Calculated properties

| crystal | symmetry | theory | crystallographic density Dx [g/cc] | energy relative to competing phases [meV atom⁻¹] | cohesive energy per atom [eV atom⁻¹] |
|---|---|---|---|---|---|
| Ca5CdO6 | C2/m | r2SCAN | 4.15 | 0 | 5.28 |
| Rb2Al2Sb2O7 | P-3m1, no. 164 | r2SCAN+rVV10 | 4.19 | -39 | 5.03 |